## beta-GaS (P63/mmc)
r2SCAN, of the electrons alone, at long wavelengths results
birefringence: 0.318
RI: 2.434
measured: refractive index = 2.715 (at 633 nm)

## FeTi2O5 (Cmcm)
HSE06, on the structure from r2SCAN+U, of the electrons alone, at long wavelengths results
birefringence: 0.100
RI: 2.250

## orthorhombic Ba1 O5 Ti2 (Pnma)
r2SCANh, of the electrons alone, at long wavelengths results
birefringence: 0.014
RI: 2.039

## CuAu-ordered InGaSb2 (P-4m2)
HSEsol, of the electrons alone, at long wavelengths results
birefringence: 0.005
RI: 3.784

## orthorhombic In1 S3 Sm1 (Pmc21)
r2SCAN, of the electrons alone, at long wavelengths results
birefringence: 0.103
RI: 2.677

## monoclinic As3 Ca2 Ge2 P1 (C2)
r2SCANh, of the electrons alone, at long wavelengths results
birefringence: 0.111
RI: 3.044

## orthorhombic Bi2 O5 Ti1 (Cmc21)
HSE06, of the electrons alone, at long wavelengths results
birefringence: 0.025
RI: 2.148

## MgFeCr4O8 (F-43m)
HSE06, on the structure from r2SCAN+U, of the electrons alone, at long wavelengths results
birefringence: 0.075
RI: 2.099

## wurtzite BeO (P63mc)
HSEsol, of the electrons alone, at long wavelengths results
birefringence: 0.016
RI: 1.717
measured: size of the birefringence = 0.015 (bromellite, at 589 nm), refractive index = 1.72 (hexagonal, at 589 nm)

## orthorhombic Hg1 Mg4 S5 (Cmc21)
r2SCANh, of the electrons alone, at long wavelengths results
birefringence: 0.027
RI: 2.059

## ferroelectric orthorhombic ZrO2
PBE0, of the electrons alone, at long wavelengths results
birefringence: 0.061
RI: 2.159
measured: ZrO2 (baddeleyite, P21/c): size of the birefringence = 0.07 (single crystal, at 589 nm); ZrO2 (phase not stated): refractive index = 2.1 (at 633 nm)

## rhombohedral Ba3 O4 Zn1 (R-3c)
r2SCANh, of the electrons alone, at long wavelengths results
birefringence: 0.033
RI: 1.949

## monoclinic O12 P2 S1 Sn2 (Cc)
r2SCANh, of the electrons alone, at long wavelengths results
birefringence: 0.015
RI: 1.590

## Na2MgSnS4 (P2/m)
r2SCAN, of the electrons alone, at long wavelengths results
birefringence: 0.290
RI: 2.278

## tetragonal Ba2 O8 Si2 V1 (P4bm)
HSE06, on the structure from r2SCAN+U, of the electrons alone, at long wavelengths results
birefringence: 0.014
RI: 1.740

## hexagonal Li1 O2 Ta1 (P63/mmc)
r2SCANh, of the electrons alone, at long wavelengths results
birefringence: 1.138
RI: 2.680

## tetragonal Ca4 Mn1 Te5 (I-4)
HSE06, on the structure from r2SCAN+rVV10, of the electrons alone, at long wavelengths results
birefringence: 0.001
RI: 2.050

## orthorhombic Ge7 O16 Ti1 (Immm)
HSE06, of the electrons alone, at long wavelengths results
birefringence: 0.114
RI: 2.026

## BiBO3 (P21/c)
HSE06, of the electrons alone, at long wavelengths results
birefringence: 0.087
RI: 1.967

## Y2Cr2O7 (I41/a)
HSE06, on the structure from r2SCAN+U, of the electrons alone, at long wavelengths results
birefringence: 0.005
RI: 2.427

## MnWO4 (P2/c)
HSE06, on the structure from r2SCAN+U+rVV10, of the electrons alone, at long wavelengths results
birefringence: 0.147
RI: 2.193
measured: size of the birefringence = 0.13 (hübnerite, single crystal, at 589 nm), refractive index = 2.22 (huebnerite, at 589 nm)

## orthorhombic In2 S3 (Imm2)
HSE06, of the electrons alone, at long wavelengths results
birefringence: 0.072
RI: 2.246
measured: In2 S3 (γ, P-3m1): refractive index = 2.84 (300 K, Sb-doped)

## La2Be2O5 (C2/c)
r2SCANh, of the electrons alone, at long wavelengths results
birefringence: 0.075
RI: 2.013

## orthorhombic Ca3 N3 V1 (Cmcm)
r2SCAN, of the electrons alone, at long wavelengths results
birefringence: 0.904
RI: 2.719